the aqueous cleavage of the Si-C bond of Si(CH2SiH3)2(OH)-CH2SiH3 (a cluster model of SiC or SiCO) by acid hydrolysis with H3O⁺, 3 further explicit waters, etchant at 1 mol/L, dissociative path by LC-ωPBE-D3(BJ)/SMD//B3LYP-D4 (remark: this method missed its lab check; no saddle was found, so a constrained structure stands in for it; in ωB97M-V/SMD it lies below a neighboring minimum, so is no barrier from that side; probably too high, as the hydronium must stay beside the bond) -> Gibbs energy of the fourth transition state relative to the separated reactants (Si-O forms and H transfer, 25 °C) 120.0 kJ/mol
aqueous cleavage of the Si-Si bond of SiH(OSiH3)2-SiH3 (a cluster model of silicon's native oxide) by F⁻, plus 3 explicit H2O, etchant conc. 1 M, proceeding associatively by ωB97M-V/C-PCM//B3LYP-D4 (remark: this method missed its lab check) -> fourth transition-state free energy with respect to infinitely separated reactants (hydrogen transfer, 25 °C) 39.3 kJ mol⁻¹, Gibbs free energy of the product complex relative to the separated reactants at 25 °C -98.9 kJ mol⁻¹
water attack facilitated by HF(aq) on the SiN_x model cluster SiF$_{3}$-N(SiH$_{3}$)$_{2}$ with rupture of the Si–N bond, plus 3 explicit H2O, etchant conc. 1 M, proceeding associatively by LC-ωPBE-D3(BJ)/SMD//B3LYP-D4 (remark: this method missed its lab check; in ωB97M-V/SMD it lies below a neighboring minimum, so is no barrier from that side) -> fourth transition-state free energy with respect to infinitely separated reactants (hydrogen transfer, 25 °C) -23.7 kJ mol⁻¹
the aqueous cleavage of the Si-Ge bond of SiH(GeH3)2-GeH3 (a cluster model of SiGe) by HF2⁻, 3 further explicit waters, etchant at 1 mol/L, associative path by ωB97M-V/SMD//B3LYP-D4 (remark: this method missed its lab check) -> ΔG$_{TS4}$ relative to the sum of the isolated reactants (transfer of 2 H, T = 25 °C) 88.4 kJ mol⁻¹, Gibbs free energy of the product complex relative to the separated reactants at 25 °C -38.4 kJ mol⁻¹